Crystal & Space group & System & observed & Method & Remark & Result \\
\hline
GaIn$_{2}$AsSb$_{2}$ & P3m1, no. 156 & - & - & r2SCAN+rVV10 & without LO-TO splitting & top zone-centre optical mode 216 1/cm \\
Na4IrO4 & I4/m & - & - & PET-OMAD-S (machine-learned potential) & without LO-TO splitting & top zone-centre optical mode 701 1/cm \\
HfW2TiO8 & Cmm2 & +1.5% biaxial strain in the (001) plane & - & PBE & - & electronic density of states near the Fermi level (within about 0.4 eV) 0.412 states/eV per atom; E$_{strained}$ − E$_{unstrained}$ 5.161 meV atom⁻¹; mean biaxial stress (tension positive) 5.126 GPa \\
Ta$_{2}$O$_{5}$ & Cmmm, no. 65 & -1.5% uniaxial strain along [100] & - & PET-OMat-S (machine-learned potential) & - & E$_{strained}$ − E$_{unstrained}$ 2.442 meV atom⁻¹; uniaxial tensile stress (negative in compression) -3.675 GPa \\
wurtzite ZnO & P63mc & - & band gap = 3.44 eV & HSE06@PBE & - & calculated minimum direct band gap 2.561 eV \\
HfRu2IrO8 & C2/m & - & - & LDA & - & electronic density of states near the Fermi level (within about 0.4 eV) 0.599 states/eV per atom \\
Co$_{6}$NbTa & P-6m2, no. 187 & - & - & LDA & - & E$_{form}$ -0.32 eV per atom \\
FeLaCa$_{2}$O$_{6}$ & R-3, no. 148 & - & - & PBE & - & E$_{form}$ -2.39 eV per atom \\
κ-CoMo$_{4}$Hf$_{9}$ & - & - & - & PBE & - & net magnetic moment μ 0.00 μB/atom \\
MnCdSe$_{2}$ & C2/m, no. 12 & -0.5% biaxial strain in the (010) plane & - & PBE & - & largest local spin magnetic moment μ$_{spin}$ 4.572 μ_B \\
Sn2LaTaO6 & C2/m & - & - & MACE-MPA-0+D3(BJ) (machine-learned potential) & - & bulk elastic modulus 91 GPa \\
TaFeBa$_{2}$O$_{6}$ & P4/mmm, no. 123 & - & - & PBEsol & not the ground state & electronic density of states near the Fermi level (within about 0.2 eV) 0.246 states/eV per atom; electron spin polarization in an energy window around E$_{F}$ -51.35 %; largest local spin magnetic moment μ$_{spin}$ 3.354 μ_B \\
Sn$_{3}$Ge & P-4m2, no. 115 & - & - & PBE & without LO-TO splitting & top zone-centre optical mode 196 1/cm \\
SnCdSbCl & Amm2, no. 38 & - & - & PBE & - & electronic density of states near the Fermi level (within about 0.2 eV) 0.294 states/eV per atom; average v$_{F}$ 7.458 10⁵ m/s \\
Mo$_{3}$WS$_{5}$Se$_{3}$ & Cm, no. 8 & - & - & HSE06@PBE & - & calculated minimum direct band gap 1.832 eV \\
VTi$_{2}$WO$_{8}$ & Cmm2, no. 35 & - & - & r2SCAN & - & average volume per atom 10.7 Å³ per atom \\
Ge$_{3}$C & P3m1, no. 156 & -1.2% biaxial strain in the (10-10) plane & - & GFN1-xTB (tight binding) & - & electronic density of states near the Fermi level (within about 0.2 eV) 0.083 states/eV per atom; E$_{strained}$ − E$_{unstrained}$ 2.588 meV atom⁻¹; mean biaxial stress (tension positive) -1.766 GPa \\
cubic perovskite AlYO$_{3}$ & - & - & - & MACE-MPA-0+D3(BJ) (machine-learned potential) & without LO-TO splitting & top zone-centre optical mode 776 1/cm \\
WMoN$_{2}$ & P-6m2, no. 187 & +2.4% biaxial strain in the (10-10) plane & - & PET-MAD-S 1.6 (machine-learned potential) & - & average volume per atom 10.4 Å³ per atom \\
spinel Co$_{2}$NiS$_{4}$ & - & - & - & LDA & doubtful: it includes the strain energy of another functional's geometry & E$_{form}$ -0.73 eV per atom \\
Zn4TeSe3 & P-43m & - & - & PET-OMat-S+D3(BJ) (machine-learned potential) & - & lowest optical phonon frequency at Γ (imaginary shown as negative) 59.38 1/cm \\
SnSi$_{7}$ & R3, no. 146 & -4.5% biaxial strain in the (11-20) plane, other dimensions held & - & PET-OMat-S (machine-learned potential) & - & E$_{strained}$ − E$_{unstrained}$ 46.67 meV atom⁻¹; mean biaxial stress (tension positive) -9.322 GPa \\
Ni$_{2}$MoW & Pmm2, no. 25 & +1.6% biaxial strain in the (100) plane, other dimensions held & - & LAK & - & electronic density of states near the Fermi level (within about 0.2 eV) 0.775 states/eV per atom; E$_{strained}$ − E$_{unstrained}$ 11.72 meV atom⁻¹; mean biaxial stress (tension positive) 8.096 GPa \\
Hf & Im-3m & - & - & r2SCAN & doubtful: it includes the strain energy of another functional's geometry & energy relative to hcp 179.4 meV atom⁻¹ \\